Bi3SbTe6, neutral Sb-on-Bi antisite (SbBi) (site 1 of 3) in a sheet, 20-atom cell | DFT (PBE) | electron affinity: 4.50 eV
rutile ZnF2, (110)-oriented surface, 10.2 Å film | DFT (r2SCAN) | electron affinity: 4.63 eV
β-CuCl, (10-10)-oriented surface, 13.3 Å film | DFT (PBE) | electron affinity: 4.21 eV
cassiterite (SnO2), (100)-oriented surface, 12.1 Å film | DFT (r2SCAN) | electron affinity: 6.28 eV [experiment: SnO2 (P42/mnm): electron affinity 4.5 eV]
silver indium selenide (AgInSe2) (P3m1, #156), (11-20)-oriented surface, 4.3 Å film | DFT (LDA) | electron affinity: 4.09 eV
GeZrO4 (Cmmm), (100) surface, 13.2 Å film | HSE06@PBE | electron affinity: 6.29 eV
Ge2Sb2Se5 (P-3m1), sheet, 1 layer | rev-vdW-DF2 | electron affinity: 4.86 eV
magnesium zinc oxide (Mg2ZnO3) (P-3m1, #164), (10-10)-oriented surface, 5.2 Å film | DFT (PBEsol) | electron affinity: 4.26 eV